InVO4-V, Ru dopant on an In site (Ru(In)), 1-in-8 replacement by hybrid DFT (HSE06) (remark: doubtful) → theoretical largest eigenvalue gap in the neighborhood of the Fermi level 1.931 eV